First-principles data

LAK gives tetragonal SnTaPb<sub>2</sub>O<sub>6</sub> in P4/mmm (remark: doubtful: it includes the strain energy of another functional's geometry) a formation energy from the elements of -2.0 eV atom⁻¹.
r2SCAN predicts that L12 La3In in Pm-3m has a DOS near E<sub>F</sub> (about ±0.2 eV) of 1.285 states/eV per atom, an average v<sub>F</sub> of 3.102 10⁵ m/s, an isotropic shear modulus μ (Hill approximation) of 19.18 GPa, a Hill-averaged Young's modulus of 49.42 GPa, an elastic modulus C<sub>11</sub> of 58.88 GPa and an elastic modulus C<sub>12</sub> of 28.96 GPa.